Formula; Space group; Theory; E_f [eV/atom]
Cr2V; Cmcm; PET-OMat-S (machine-learned potential); -0.07
GaAl2Ag3S6; P31m; TPSS; -0.60